Calculated properties

HSE06 gives Al on Hf's site next to Lu on Hf's site in monoclinic HfO2 (space group P21/c) a pair binding energy for ($\mathrm{Al_{Hf}}$–$\mathrm{Lu_{Hf}}$)[−2] from $\mathrm{Al_{Hf}}$[−1] + $\mathrm{Lu_{Hf}}$[−1] (positive = bound) of 0.01 eV.